Relaxed structures from a DFT study of interstitial H near the interface of HfO2 on Si(001)

They can include metastable forms and reference structures, such as a clean host or a free molecule. Learned potentials proposed many of the starting structures, and made any amorphous part.

A periodic cell (H9Hf78O180Si208, net moment 1 μB), relaxed in HSE06:
475
Lattice="10.8885 10.8885 0 -10.8885 10.8885 0 -0.3885 -0.5417 31.6355" pbc="T T T"
O 1.342 9.356 0.183
O 1.343 20.244 0.183
O 1.188 4.137 0.31
O 1.188 15.027 0.307
Si -3.244 8.395 0.4
Si 7.643 8.394 0.398
Si 0.171 10.482 0.407
Si 5.378 10.724 0.45
Si 0.17 21.368 0.406
Si -5.508 10.726 0.452
Si 2.407 3.071 0.558
Si 2.406 13.96 0.556
Si -0.017 5.186 0.665
Si 2.4 8.226 0.708
Si -5.048 15.856 0.737
Si 5.839 15.858 0.736
Si -0.018 16.075 0.662
Si 2.401 19.113 0.708
Si -3.437 14.071 0.77
Si 7.45 14.072 0.767
Si 1.238 1.312 1.686
Si -1.551 9.483 1.702
Si 9.336 9.482 1.701
Si 1.239 12.202 1.687
Si -1.579 4.031 1.943
Si 3.98 4.101 1.935
Si -4.188 6.798 1.899
Si 6.701 6.798 1.899
Si -6.95 9.509 1.889
Si 3.937 9.509 1.889
Si -4.344 12.229 1.873
Si 6.544 12.229 1.869
Si -1.578 14.921 1.943
Si 3.979 14.991 1.934
Si 1.145 6.747 1.975
Si 1.144 17.636 1.974
Si -2.863 10.869 3.126
Si 8.025 10.87 3.124
Si -0.154 2.603 3.154
Si -5.6 8.126 3.235
Si 5.289 8.126 3.235
Si -0.255 8.154 3.208
Si -8.333 10.906 3.185
Si 2.555 10.907 3.185
Si -0.154 13.493 3.155
Si -0.255 19.043 3.208
Si 2.593 5.442 3.277
Si -2.836 5.476 3.303
Si -5.667 13.551 3.298
Si 5.221 13.552 3.295
Si 2.593 16.331 3.277
Si -2.835 16.365 3.303
Si 1.198 4.016 4.531
Si -4.215 9.514 4.53
Si 1.161 9.524 4.519
Si 6.673 9.515 4.53
Si -1.524 12.193 4.548
Si 9.363 12.192 4.548
Si 1.199 14.905 4.532
Si 1.162 20.412 4.521
Si 3.917 6.807 4.626
Si -7.012 12.207 4.635
Si 3.877 12.208 4.633
Si -4.256 14.956 4.577
Si 6.632 14.956 4.577
Si 3.917 17.696 4.626
Si -1.503 6.807 4.659
Si -1.502 17.696 4.66
Si -0.126 5.397 5.927
Si -2.899 8.169 5.95
Si 2.52 8.17 5.918
Si 7.99 8.17 5.95
Si -5.593 10.844 5.919
Si -0.182 10.849 5.926
Si 5.297 10.847 5.917
Si 10.705 10.849 5.928
Si -2.88 13.578 5.906
Si 8.008 13.579 5.906
Si -0.125 16.287 5.928
Si 2.521 19.058 5.921
Si 2.526 2.697 5.958
Si 5.273 5.416 5.954
Si 2.528 13.586 5.958
Si 5.274 16.305 5.954
Si 1.165 1.331 7.288
Si -1.517 4.051 7.263
Si 3.903 4.056 7.309
Si -4.253 6.795 7.289
Si 1.206 6.774 7.299
Si 6.635 6.795 7.286
Si -6.975 9.499 7.27
Si -1.532 9.503 7.312
Si 3.912 9.504 7.263
Si 9.355 9.505 7.314
Si -4.244 12.218 7.282
Si 1.166 12.218 7.285
Si 6.645 12.22 7.283
Si -1.517 14.939 7.262
Si 3.906 14.944 7.31
Si 1.207 17.661 7.302
Si -0.178 2.7 8.644
Si -2.872 5.427 8.608
Si -5.634 8.133 8.641
Si 5.255 8.14 8.631
Si -8.336 10.863 8.614
Si 2.554 10.865 8.614
Si -5.612 13.573 8.649
Si -0.176 13.587 8.639
Si -2.873 16.314 8.607
Si 2.558 5.421 8.679
Si -0.175 8.127 8.656
Si -2.897 10.862 8.668
Si 7.993 10.865 8.671
Si 5.28 13.575 8.652
Si 2.56 16.307 8.681
Si -0.175 19.016 8.657
Si -1.524 1.351 10.01
Si 1.178 4.047 10.02
Si -4.227 4.081 9.966
Si -6.954 6.774 10.032
Si -1.532 6.754 10.013
Si 3.932 6.787 10.019
Si -9.675 9.5 9.979
Si -4.284 9.49 10.007
Si 1.212 9.501 9.976
Si 6.597 9.494 10.003
Si -7.001 12.209 9.994
Si -1.526 12.237 10.002
Si 3.889 12.211 9.995
Si 1.181 14.928 10.017
Si -4.233 14.968 9.964
Si -1.534 17.642 10.01
Si -0.129 -0.011 11.332
Si -2.869 2.751 11.338
Si -2.943 8.087 11.346
Si 7.941 8.091 11.335
Si -0.134 10.877 11.326
Si -2.872 13.637 11.332
Si 2.539 2.674 11.373
Si -5.583 5.393 11.368
Si -0.166 5.41 11.396
Si 5.306 5.41 11.353
Si -8.329 8.147 11.357
Si 2.562 8.154 11.353
Si -5.663 10.848 11.363
Si 5.228 10.856 11.367
Si 2.542 13.561 11.379
Si -0.167 16.29 11.384
Si -1.538 9.491 12.57
Si 9.345 9.488 12.564
Si -4.312 12.306 12.61
Si 6.583 12.316 12.61
Si 3.919 4.05 12.685
Si 1.243 6.772 12.708
Si 3.935 14.914 12.705
Si 1.235 17.645 12.703
Si 1.199 1.328 12.781
Si -1.519 4.057 12.784
Si -4.26 6.724 12.79
Si 6.624 6.733 12.784
Si -6.996 9.477 12.769
Si 3.881 9.492 12.77
Si 1.191 12.209 12.775
Si -1.524 14.942 12.774
Si -2.906 10.926 13.797
Si 7.99 10.934 13.792
Si -0.197 8.15 13.937
Si -0.233 19.002 13.921
Si 2.646 5.419 14.081
Si -5.668 8.073 14.126
Si 5.223 8.095 14.116
Si 5.27 13.581 14.113
Si -5.581 13.661 14.052
Si 2.639 16.291 14.073
Si -0.123 2.724 14.161
Si -2.889 5.369 14.191
Si -8.367 10.818 14.154
Si 2.539 10.858 14.177
Si -0.131 13.609 14.151
Si -2.892 16.257 14.175
Si -4.212 9.584 15.135
Si 6.678 9.601 15.135
Si -1.644 1.317 15.286
Si -1.649 12.202 15.281
Si -1.413 6.768 15.384
Si -9.806 9.383 15.36
Si 1.114 9.421 15.41
Si -1.436 17.646 15.394
Si 1.312 4.1 15.5
Si 3.961 12.192 15.536
Si 1.3 14.977 15.494
Si -4.298 4.024 15.58
Si -6.973 6.71 15.609
Si 3.93 6.736 15.602
Si -4.29 14.921 15.579
Si -7.32 11.819 16.033
Si -2.773 8.336 16.417
Si 8.109 8.353 16.418
Si 10.334 10.59 16.539
Si 1.987 7.618 16.628
Si -0.573 10.593 16.553
Si 1.975 18.504 16.614
Si 0.334 5.868 16.703
Si 5.546 10.878 16.732
Si -3.22 13.173 16.744
Si 0.327 16.748 16.697
Si -5.318 10.817 16.78
Si 7.677 13.181 16.755
Si 2.888 3.014 16.941
Si 2.901 13.844 16.865
H -8.203 11.077 17.047
Si 5.164 5.236 17.069
Si 5.132 16.08 17.087
O -1.72 9.482 17.189
O 9.178 9.489 17.184
O -3.882 7.618 17.314
O 6.976 7.678 17.321
O -4.271 11.999 17.272
O 6.631 12.003 17.292
O 4.065 4.046 17.496
O 4.02 14.895 17.535
H -2.517 2.833 17.948
H -2.534 13.715 17.941
O -0.271 0.407 18.001
H 2.197 8.05 18.027
O -5.763 9.821 18.022
O 4.994 9.911 17.951
O -0.311 11.297 18.016
H 2.179 18.96 18.007
O -0.031 5.415 18.207
O 2.324 13.188 18.241
O -0.038 16.3 18.202
O 2.353 2.526 18.413
O -5.172 5.746 18.511
O 5.739 5.772 18.504
Hf -4.902 7.973 19.01
Hf 5.977 8.012 19.034
Hf -1.674 10.223 19.308
Hf 9.238 10.23 19.296
O -3.168 8.955 19.407
O 7.727 8.98 19.409
Hf 0.991 12.284 19.449
Hf 1.009 1.399 19.456
O 1.671 10.3 19.537
O -6.973 7.887 19.577
O 3.908 7.902 19.573
O -9.211 10.3 19.562
Hf -7.199 9.992 19.711
Hf 3.677 10.009 19.705
O -0.32 2.823 19.782
O -0.32 13.725 19.777
O -2.307 6.132 19.861
O -2.824 11.774 19.883
O 8.088 11.773 19.887
O -6.573 11.952 19.91
O 4.333 11.956 19.945
O -2.311 17.036 19.855
Hf -0.771 4.846 19.961
O -4.944 13.902 20.049
Hf -0.781 15.744 19.954
O 5.977 13.898 20.053
Hf -6.984 14.068 20.208
Hf 3.949 14.06 20.234
O -0.783 8.749 20.314
O -0.776 19.64 20.306
Hf -4.068 15.847 20.447
O 2.471 4.589 20.516
Hf -4.051 4.948 20.467
O 2.49 15.453 20.49
O 5.492 9.73 20.611
O -2.394 14.66 20.631
O -2.376 3.768 20.661
O -4.371 7.111 20.739
O 6.519 7.125 20.732
O -5.405 9.747 20.656
O -0.394 0.381 20.767
O -0.409 11.269 20.768
Hf -4.663 11.808 20.775
Hf 6.25 11.778 20.783
O 4.808 5.07 21.046
O 2.079 1.975 21.077
Hf 3.334 6.626 21.139
O 2.089 12.872 21.052
O 4.819 15.944 21.066
Hf 3.345 17.51 21.142
Hf -2.518 7.846 21.176
Hf -2.507 18.739 21.168
Hf -1.673 2.001 21.38
Hf -1.684 12.897 21.368
Hf -10.027 9.583 21.475
Hf 0.85 9.582 21.473
O 0.338 16.169 21.532
O 0.327 5.275 21.552
O 1.513 7.649 21.58
O -7.935 10.077 21.635
O 2.943 10.076 21.626
O 1.522 18.537 21.58
O -3.251 9.875 21.888
O 7.612 9.896 21.895
O -3.573 12.826 22.186
O 7.318 12.814 22.196
O -6.872 13.789 22.242
Hf 1.658 3.821 22.303
O -6.464 7.672 22.333
O 4.422 7.678 22.325
O 4.043 13.771 22.253
Hf 1.653 14.706 22.278
O -1.754 6.366 22.433
O -1.751 17.246 22.421
O -3.986 4.935 22.511
O -0.231 13.714 22.548
O -3.994 15.836 22.492
O -0.222 2.821 22.562
O -5.651 11.389 22.65
O 5.237 11.355 22.646
Hf -7.7 11.764 22.748
Hf 3.188 11.756 22.742
Hf -5.188 9.121 22.754
Hf 5.699 9.116 22.758
O -0.704 19.629 22.848
O 3.039 5.457 22.942
O -0.691 8.747 22.865
O 3.035 16.33 22.934
Hf 0.156 6.773 23.004
Hf 0.157 17.661 22.996
O 7.417 7.965 23.243
Hf -5.879 15.43 23.22
Hf 5.013 15.426 23.234
O -3.478 7.964 23.253
O -9.805 10.648 23.264
O 1.084 10.658 23.253
O 9.24 11.647 23.396
O -1.658 11.655 23.398
O 2.035 2.263 23.69
Hf -2.268 9.758 23.717
Hf 8.618 9.756 23.716
O 2.031 13.154 23.667
Hf -3.05 6.014 24.03
Hf -3.051 16.9 24.02
Hf 0.21 1.482 24.093
O 0.869 5.052 24.067
Hf -4.116 12.384 24.095
Hf 0.206 12.375 24.081
Hf 6.77 12.379 24.104
O 0.864 15.94 24.056
O 1.632 18.625 24.347
O 1.635 7.738 24.352
O -4.215 10.362 24.417
O 6.676 10.359 24.432
O -4.93 14.134 24.398
O 5.961 14.132 24.419
O -5.151 5.995 24.524
O 5.74 5.994 24.518
O -7.578 10.64 24.496
O 3.307 10.637 24.492
O -0.952 6.654 24.849
O -5.913 8.593 24.765
O 4.978 8.589 24.76
O -0.953 17.543 24.84
Hf 2.613 16.89 24.947
Hf 2.617 6.006 24.955
O 3.667 4.259 25.09
O 3.667 15.145 25.089
O -2.336 4.423 25.23
O -2.34 15.309 25.221
Hf -9.223 9.587 25.263
Hf 1.661 9.588 25.263
O 0.248 2.861 25.549
O 0.251 13.752 25.539
O -5.753 12.226 25.609
O 5.129 12.219 25.606
O -2.032 9.612 25.71
O 8.865 9.614 25.706
Hf -0.368 4.807 25.778
O -10.15 11.295 25.796
O 0.731 11.299 25.786
O -2.905 12.404 25.769
O 7.988 12.405 25.768
Hf -0.371 15.694 25.768
O -3.229 17.935 25.844
O -3.232 7.045 25.853
Hf -6.096 10.276 25.898
Hf 4.79 10.27 25.896
Hf -5.207 7.259 26.107
Hf 5.686 7.254 26.106
Hf -6.499 13.895 26.396
Hf 4.394 13.894 26.395
O -7.228 6.833 26.49
O 3.667 6.835 26.496
O 1.415 16.551 26.545
O 1.418 5.667 26.554
Hf -1.471 7.776 26.574
Hf -1.467 18.663 26.569
O 0.348 8.727 26.73
O 0.353 19.608 26.73
O -7.825 9.494 26.785
O 3.059 9.495 26.782
Hf -3.075 3.288 26.866
O -4.938 4.177 26.912
Hf -3.076 14.174 26.863
O -4.938 15.064 26.908
O -4.655 9.195 27.055
O 6.231 9.188 27.054
O 2.525 2.697 27.348
Hf -2.862 10.756 27.318
Hf 8.028 10.753 27.315
O 2.526 13.584 27.343
Hf 0.496 1.829 27.365
O -1.097 3.391 27.369
Hf 0.496 12.717 27.356
O -1.097 14.278 27.36
O -0.981 5.996 27.519
O -0.982 16.882 27.513
O -1.05 0.496 27.866
O 4.514 11.197 27.949
O -1.05 11.386 27.864
O -6.376 11.201 27.951
O -3.763 12.587 28.037
O 7.124 12.584 28.034
O -4.773 6.731 28.127
Hf 2.345 6.659 28.124
O 6.121 6.728 28.124
Hf 2.339 17.543 28.116
O -1.973 8.905 28.218
O 8.917 8.904 28.212
O 1.448 11.107 28.549
O -9.441 11.106 28.555
O -3.054 4.325 28.747
O 3.689 5.28 28.687
Hf -0.058 9.726 28.692
O -3.051 15.212 28.744
O 3.685 16.168 28.682
Hf -0.057 20.611 28.691
Hf -7.755 9.926 28.795
Hf 3.131 9.927 28.795
O -6.142 13.832 28.778
O 4.746 13.829 28.778
Hf -5.027 4.881 28.893
Hf -5.025 15.767 28.893
Hf -0.78 4.629 29.03
O -9.231 8.455 28.987
O 1.654 8.458 28.989
Hf -0.783 15.514 29.024
O 0.549 2.978 29.092
O 0.547 13.864 29.086
Hf 2.522 3.615 29.166
O 1.219 5.361 29.192
Hf -4.514 8.481 29.184
Hf 6.369 8.478 29.181
O -3.936 10.44 29.188
O 6.952 10.436 29.185
Hf 2.52 14.501 29.161
O 1.216 16.247 29.185
O -6.489 8.467 29.272
O 4.392 8.458 29.263
Hf -5.235 12.047 29.282
Hf 5.654 12.045 29.279
O -3.398 7.375 30.511
O 7.488 7.375 30.509
O -0.656 10.241 30.525
O 10.231 10.234 30.524
O -6.417 10.887 30.679
O 4.468 10.881 30.673
O -5.51 4.846 30.813
O -8.113 13.328 30.762
O 2.773 13.327 30.76
O -5.504 15.731 30.813
O -1.101 5.107 30.925
H -3.61 13.188 30.929
H 7.276 13.19 30.926
O -1.101 15.994 30.921
H 2.663 7.009 31.188
H 2.662 17.894 31.189
O -4.783 9.036 31.617
O 6.102 9.033 31.615

A periodic cell (H9Hf78O180Si208, charge -1), relaxed in HSE06:
475
Lattice="10.8885 10.8885 0 -10.8885 10.8885 0 -0.3885 -0.5417 31.6355" pbc="T T T"
O -4.318 9.635 0.055
O 6.561 9.632 0.059
O 1.393 9.389 0.172
O 1.392 20.276 0.174
O 1.218 4.167 0.322
O 1.217 15.056 0.318
Si -3.208 8.418 0.417
Si 7.674 8.417 0.424
Si 0.194 10.485 0.404
Si 0.193 21.372 0.406
Si -5.406 10.796 0.529
Si 5.481 10.798 0.542
Si 2.414 3.075 0.58
Si 2.412 13.963 0.576
Si -0.001 5.207 0.665
Si 2.451 8.263 0.71
Si -5.019 15.859 0.741
Si 5.872 15.858 0.743
Si -0.002 16.095 0.663
Si 2.451 19.149 0.709
Si -3.392 14.088 0.798
Si 7.497 14.086 0.802
Si 1.246 1.323 1.701
Si -1.509 9.489 1.724
Si 9.378 9.488 1.726
Si 1.245 12.212 1.701
Si 4.009 4.104 1.941
Si -4.164 6.813 1.9
Si 6.72 6.811 1.906
Si -6.905 9.55 1.892
Si 3.981 9.551 1.9
Si 4.009 14.991 1.938
Si -1.546 4.06 1.972
Si 1.18 6.776 1.964
Si -4.269 12.269 1.959
Si 6.623 12.268 1.968
Si -1.547 14.949 1.97
Si 1.179 17.663 1.963
Si -0.129 2.623 3.177
Si -5.572 8.149 3.239
Si 5.314 8.147 3.246
Si -0.213 8.167 3.225
Si -8.307 10.925 3.194
Si -2.803 10.881 3.169
Si 2.579 10.927 3.198
Si 8.088 10.879 3.175
Si -0.131 13.512 3.176
Si -0.214 19.054 3.225
Si -2.814 5.503 3.319
Si 2.622 5.46 3.273
Si -5.638 13.58 3.334
Si 5.25 13.582 3.337
Si 2.621 16.347 3.271
Si -2.815 16.39 3.321
Si 1.229 4.038 4.541
Si -4.186 9.53 4.545
Si 1.192 9.543 4.539
Si 6.703 9.528 4.549
Si 1.228 14.927 4.54
Si 1.194 20.432 4.536
Si -4.23 4.101 4.606
Si -6.946 6.827 4.627
Si 3.941 6.825 4.632
Si -1.484 12.212 4.585
Si 9.408 12.213 4.587
Si -4.231 14.986 4.606
Si -1.476 6.83 4.674
Si -6.991 12.227 4.651
Si 3.896 12.229 4.655
Si -1.476 17.717 4.674
Si -2.856 2.71 5.925
Si -0.102 5.414 5.938
Si -8.339 8.186 5.93
Si 2.547 8.184 5.934
Si -5.569 10.861 5.929
Si 5.319 10.861 5.932
Si -2.858 13.597 5.926
Si -0.102 16.303 5.938
Si -0.143 -0.021 5.955
Si 2.551 2.719 5.974
Si -5.594 5.448 5.971
Si 5.294 5.443 5.974
Si -2.874 8.19 5.967
Si 8.016 8.187 5.97
Si -0.148 10.867 5.955
Si 2.548 13.61 5.976
Si 1.195 1.353 7.31
Si -1.493 4.071 7.279
Si 3.926 4.077 7.326
Si -4.232 6.822 7.306
Si 1.226 6.791 7.313
Si 6.657 6.816 7.307
Si -6.952 9.518 7.282
Si -1.513 9.527 7.331
Si 3.936 9.516 7.283
Si 9.38 9.526 7.33
Si -4.228 12.238 7.296
Si 1.19 12.242 7.31
Si 6.665 12.239 7.295
Si -1.495 14.959 7.277
Si 3.926 14.972 7.322
Si 1.228 17.682 7.309
Si -2.854 5.447 8.618
Si -8.31 10.882 8.631
Si 2.575 10.882 8.627
Si -2.853 16.331 8.622
Si -0.155 2.719 8.66
Si 2.576 5.438 8.696
Si -0.158 8.144 8.667
Si -5.614 8.158 8.658
Si 5.274 8.152 8.656
Si -2.883 10.883 8.685
Si 8.013 10.885 8.683
Si -5.593 13.591 8.667
Si -0.164 13.606 8.661
Si 5.297 13.597 8.658
Si 2.577 16.332 8.694
Si -0.152 19.034 8.668
Si -1.508 1.372 10.021
Si -4.214 4.104 9.972
Si 1.199 4.063 10.04
Si -6.94 6.802 10.045
Si -1.519 6.775 10.023
Si 3.95 6.793 10.044
Si -9.657 9.521 9.99
Si -4.275 9.517 10.028
Si 1.226 9.521 9.984
Si 6.62 9.514 10.017
Si -6.983 12.229 10.015
Si 3.907 12.235 10.001
Si -1.522 12.262 10.023
Si -4.214 14.987 9.978
Si 1.197 14.953 10.029
Si -1.514 17.663 10.019
Si -0.113 0.009 11.341
Si -2.86 2.773 11.341
Si 7.963 8.108 11.348
Si -0.126 10.896 11.332
Si 2.558 2.692 11.399
Si -5.573 5.413 11.375
Si -0.156 5.427 11.402
Si 5.318 5.407 11.381
Si -2.934 8.105 11.355
Si -8.313 8.176 11.375
Si 2.571 8.17 11.36
Si -5.65 10.875 11.393
Si 5.243 10.879 11.367
Si 2.554 13.581 11.384
Si -2.874 13.652 11.36
Si -0.152 16.313 11.397
Si -1.534 9.514 12.576
Si 9.366 9.509 12.575
Si 6.594 12.337 12.612
Si 3.954 4.039 12.727
Si 1.249 6.787 12.714
Si -4.32 12.343 12.651
Si 3.945 14.932 12.71
Si 1.253 17.668 12.713
Si 1.211 1.339 12.797
Si -1.515 4.077 12.786
Si -4.257 6.747 12.798
Si 6.642 6.75 12.788
Si -6.999 9.514 12.799
Si 3.891 9.518 12.761
Si 1.198 12.231 12.775
Si -1.513 14.967 12.779
Si -2.911 10.94 13.804
Si 8.001 10.956 13.792
Si -0.201 8.164 13.936
Si -0.189 19.046 13.936
Si 2.657 5.431 14.074
Si -5.668 8.094 14.135
Si 5.236 8.126 14.098
Si 5.274 13.592 14.114
Si 2.648 16.305 14.084
Si -0.122 2.742 14.159
Si -2.889 5.385 14.191
Si -8.328 10.89 14.215
Si 2.543 10.875 14.167
Si -5.638 13.595 14.179
Si -0.128 13.625 14.152
Si -2.879 16.276 14.185
Si 6.686 9.624 15.129
Si -4.229 9.612 15.152
Si -1.635 1.331 15.292
Si -1.66 12.232 15.278
Si -1.431 6.795 15.387
Si -9.758 9.424 15.394
Si 1.114 9.441 15.395
Si -1.417 17.674 15.385
Si 1.309 4.118 15.489
Si 3.958 12.204 15.533
Si 1.302 14.991 15.498
Si -4.293 4.031 15.576
Si -6.965 6.722 15.619
Si 3.938 6.777 15.571
Si -4.279 14.955 15.594
Si -6.961 12.22 15.65
Si -2.799 8.356 16.425
Si 8.119 8.371 16.405
Si -0.574 10.616 16.522
Si 10.345 10.595 16.532
Si 1.994 7.643 16.605
Si 1.981 18.512 16.625
Si 0.339 5.896 16.666
Si 5.54 10.889 16.728
Si 0.326 16.763 16.699
Si -5.341 10.885 16.772
Si -3.211 13.207 16.771
Si 7.677 13.187 16.757
Si 2.895 3.068 16.941
Si 2.896 13.85 16.868
Si 5.168 5.31 17.05
Si 5.137 16.079 17.084
O -1.717 9.499 17.169
O 9.197 9.489 17.175
O 6.98 7.714 17.305
O -4.238 12.01 17.29
O 6.614 12.022 17.289
O 4.038 4.157 17.428
O -3.893 7.671 17.364
O 4.021 14.897 17.538
O 4.981 9.923 17.946
O -0.243 0.391 17.992
H -2.524 2.844 17.951
H 2.201 8.066 18.007
O -5.811 9.885 17.997
O -0.301 11.317 17.984
H -2.487 13.731 17.95
H 2.169 18.961 18.02
O -0.01 5.43 18.169
O -0.05 16.307 18.199
H -8.107 11.251 18.271
O 2.328 13.197 18.251
O 2.38 2.648 18.427
O -5.151 5.73 18.502
O 5.688 5.89 18.488
Hf -4.959 8.01 19.048
Hf 5.964 8.038 19.019
Hf -1.653 10.215 19.262
Hf 9.278 10.19 19.299
Hf 1.142 1.263 19.381
O -3.189 9.004 19.447
O 7.727 8.981 19.407
Hf 0.968 12.285 19.44
O -7.04 7.85 19.535
O 1.648 10.295 19.521
O 3.877 7.915 19.582
Hf -7.325 10.021 19.63
O -0.223 2.757 19.748
Hf 3.65 10.003 19.702
O -9.376 10.068 19.672
O -4.983 14.157 19.736
O 8.096 11.731 19.836
O -0.353 13.72 19.759
O -2.347 17.046 19.826
Hf -0.711 4.767 19.893
O -2.241 6.117 19.867
O -2.809 11.749 19.862
O 4.314 11.949 19.948
Hf -0.827 15.744 19.939
O 5.968 13.873 20.022
O -6.458 11.92 20.104
O -0.774 8.725 20.242
Hf 3.935 14.048 20.197
Hf -6.91 14.056 20.183
O -0.813 19.579 20.344
Hf -4.047 4.925 20.413
Hf -4.113 15.877 20.408
O -2.359 3.725 20.532
O 2.484 4.545 20.519
O 2.461 15.44 20.463
O -5.49 9.576 20.612
O 5.471 9.735 20.604
O -2.429 14.67 20.635
O -4.345 7.073 20.7
O 6.476 7.161 20.738
Hf 6.263 11.772 20.741
O -0.397 0.344 20.762
O -0.425 11.254 20.754
Hf -4.593 11.46 20.837
O 2.068 12.865 21.036
O 4.804 15.91 21.012
O 4.791 5.095 21.094
Hf 3.322 6.607 21.137
Hf -2.469 7.771 21.117
O -8.79 12.775 21.058
Hf 3.28 17.449 21.077
Hf -2.538 18.727 21.174
Hf -1.629 1.977 21.293
Hf -1.745 12.903 21.331
O 0.314 5.234 21.52
Hf -10.061 9.509 21.52
Hf 0.815 9.554 21.451
O 0.297 16.118 21.524
O 1.478 7.627 21.575
O -7.961 10.052 21.634
O 2.896 10.093 21.624
O 1.488 18.463 21.602
O -3.412 9.938 21.92
O 7.592 9.875 21.903
O -3.657 12.784 22.11
O 7.359 12.794 22.128
O -6.819 13.75 22.232
O 4.018 13.76 22.226
Hf 1.652 3.767 22.257
O -6.492 7.542 22.31
O 4.363 7.696 22.327
Hf 1.617 14.664 22.258
O -3.997 4.936 22.449
O -1.778 6.308 22.436
O -1.792 17.211 22.411
O -0.23 2.78 22.54
O -0.271 13.662 22.535
O -4.017 15.829 22.483
O 5.254 11.373 22.622
Hf 5.68 9.097 22.736
O -5.646 11.253 22.7
Hf -7.665 11.745 22.683
Hf 3.211 11.768 22.71
O -0.808 8.687 22.76
Hf -5.275 8.995 22.767
O 3.017 5.414 22.941
O 2.998 16.263 22.911
O -0.76 19.57 22.882
Hf 0.131 6.721 22.981
Hf 0.112 17.603 22.999
O -3.51 7.942 23.218
Hf -5.88 15.386 23.222
Hf 5.008 15.406 23.187
O 7.378 7.946 23.259
O 0.973 10.544 23.29
O -9.867 10.566 23.317
O -1.748 11.63 23.382
O 9.202 11.626 23.432
O 2.032 2.21 23.649
O 1.983 13.092 23.639
Hf -2.337 9.714 23.7
Hf 8.593 9.73 23.723
O 0.836 5.007 24.041
Hf -3.082 5.979 24.011
Hf 6.803 12.374 24.037
O 0.825 15.886 24.044
Hf -3.101 16.878 24.008
Hf 0.204 1.442 24.075
Hf -4.126 12.349 24.052
Hf 0.151 12.32 24.059
O 1.592 7.685 24.337
O 6.037 14.129 24.301
O 1.606 18.564 24.347
O 6.625 10.355 24.436
O 3.283 10.626 24.447
O -4.835 14.128 24.379
O -5.18 5.966 24.502
O 5.684 5.979 24.517
O -4.24 10.335 24.53
O -7.609 10.602 24.473
O -5.957 8.539 24.738
O 4.948 8.571 24.743
O -0.982 6.62 24.83
O -0.994 17.503 24.84
Hf 2.592 5.945 24.929
Hf 2.587 16.819 24.918
O 3.652 4.195 25.096
O 3.66 15.076 25.08
O -2.372 4.395 25.204
Hf -9.261 9.554 25.214
Hf 1.625 9.56 25.203
O -2.376 15.291 25.199
O 0.222 2.822 25.532
O 0.189 13.701 25.514
O -5.803 12.237 25.56
O 5.095 12.255 25.562
O -2.019 9.578 25.669
O 8.812 9.579 25.711
O -2.912 12.384 25.743
Hf -0.408 4.76 25.751
O -3.272 7.018 25.84
Hf -6.096 10.268 25.834
Hf 4.801 10.282 25.83
O -10.165 11.269 25.803
O 0.716 11.27 25.781
O 7.951 12.378 25.768
Hf -0.421 15.649 25.754
O -3.282 17.893 25.862
Hf -5.25 7.218 26.108
Hf 5.632 7.243 26.102
Hf -6.568 13.843 26.442
Hf 4.313 13.845 26.445
O 1.378 5.587 26.523
O -7.267 6.76 26.481
O 3.613 6.79 26.491
Hf -1.492 7.737 26.546
O 1.376 16.469 26.514
Hf -1.512 18.627 26.561
O 0.325 8.689 26.704
O -7.829 9.414 26.725
O 3.059 9.448 26.707
O 0.307 19.577 26.712
Hf -3.134 3.266 26.838
Hf -3.148 14.159 26.808
O -5.008 15.049 26.901
O 5.89 15.038 26.889
O -4.706 9.148 27.037
O 6.186 9.185 27.04
O -1.149 3.352 27.344
Hf -2.906 10.747 27.251
Hf 7.987 10.749 27.299
Hf 0.43 12.685 27.337
O -1.162 14.241 27.336
Hf 0.446 1.794 27.352
O 2.456 2.664 27.367
O 2.443 13.555 27.357
O -1.01 5.959 27.499
O -1.013 16.847 27.505
O -1.097 11.339 27.846
O -1.084 0.452 27.867
O -6.428 11.196 27.909
O 4.46 11.21 27.919
O -3.802 12.578 27.989
O 7.104 12.588 28.034
Hf 2.249 6.582 28.086
O -4.853 6.718 28.14
O 6.028 6.735 28.145
Hf 2.248 17.464 28.076
O -2.012 8.862 28.188
O 8.875 8.861 28.216
O -9.477 11.057 28.542
O 1.398 11.065 28.527
O -3.102 4.324 28.723
O 3.615 5.253 28.707
Hf -0.113 9.687 28.674
Hf -7.81 9.861 28.667
Hf 3.069 9.876 28.654
O -3.104 15.209 28.716
O 3.611 16.136 28.705
Hf -0.103 20.569 28.682
O -6.197 13.814 28.768
O 4.687 13.817 28.763
Hf -5.089 4.854 28.879
O 1.628 8.398 28.934
Hf -5.085 15.754 28.879
O 1.632 19.275 28.939
Hf -0.86 4.585 29.017
Hf -0.876 15.469 29.014
O 0.474 2.932 29.099
O -3.943 10.436 29.124
O 0.461 13.816 29.089
Hf 2.444 3.579 29.186
O 1.142 5.311 29.183
Hf -4.504 8.483 29.169
Hf 6.372 8.488 29.184
O 6.937 10.439 29.154
Hf 2.43 14.466 29.18
O 1.138 16.194 29.174
Hf -5.271 12.023 29.251
Hf 5.612 12.03 29.269
O -6.453 8.598 29.377
O 4.422 8.613 29.374
O -3.391 7.405 30.521
O 7.484 7.399 30.529
O -0.666 10.201 30.521
O 10.222 10.201 30.526
O -5.494 4.821 30.812
O -6.239 11.055 30.808
O 4.65 11.068 30.827
O -8.147 13.299 30.768
O 2.734 13.296 30.761
O -5.498 15.714 30.812
O -1.117 5.078 30.925
O -1.12 15.966 30.924
H -3.554 13.181 30.971
H 7.333 13.177 30.975
H 2.711 7.039 31.192
H 2.708 17.924 31.191
